Simulation summary

| crystal | symmetry | system | functional | remark | electron affinity [eV] | experimental value |
|---|---|---|---|---|---|---|
| In$_2$SeS | #160 | 2D slab, 1-layer slab | PBE0@PBE | doubtful | 3.95 | - |
| MoW$_3$S$_6$Se$_2$ | #8 | 2D slab, 1-layer slab | PBE+D3(BJ) | doubtful | 4.03 | - |
| HgPbTe$_2$ | #160 | 2D slab, 3-layer | SCAN | doubtful | 4.92 | - |
| Sn$_2$S$_3$Se(110) surface | #44 | 15.7 Å slab | PBEsol | - | 5.35 | - |
| GeSiO4 | Cmmm | (100) surface, 12.3 Å film | TPSS | - | 4.91 | - |
| SnSiO$_4$(010) surface | #65 | 12.9 Å slab | HSE06@PBE | - | 5.35 | - |
| ZnCuO$_2$ | - | (110)-oriented film, film thickness ca. 8 Å, Miller indices {110} in the underlying tetragonal lattice, Pb substitution at the outermost Cu positions | HSE03 | - | 4.04 | - |
| Nb$_2$AsP(010) surface | #44 | 3.4 Å slab | PBE | - | 4.89 | - |
| cotunnite-type CaH$_2$(010) surface | - | 7.1 Å slab | SCAN | - | 1.12 | - |
| Sn$_3$Se$_2$Te(100) surface | #71 | 8.7 Å slab | TPSS | - | 3.84 | - |
| PbSiO4 | Pmn21 | (100) surface, 7.5 Å film | PBE | - | 6.27 | - |
| AlN(10$\bar{1}$0) surface | - | 5.4 Å slab | PBEsol | - | 3.18 | AlN (wurtzite, P63mc): electron affinity = 1.9 eV (298 K) |
| MgSnN2 | P-6m2 | (11-20) surface, 3.7 Å film | WC | - | 4.28 | - |
| SiSn | F-43m | (110) surface, 8.5 Å film, hydrogen-capped | PBE | - | 3.34 | - |
| fergusonite NbYO$_4$(010) surface | #15 | 10.9 Å slab | PBE | - | 3.59 | - |
| Ga3Al2P4As | Cm | (010) surface, 7.8 Å film | WC | - | 4.30 | - |